Simulation summary

We ran rev-vdW-DF2 on cyclo[CCHCHCHCH] adsorbed on Cu(111) and found that its d$_{min}$(C–Cu), adsorbate C to surface Cu is 1.98 angstrom, its r$_{max}$(C–C), adsorbate-internal bonds is 1.46 angstrom and its r(C–H) within the adsorbate is 1.09 angstrom.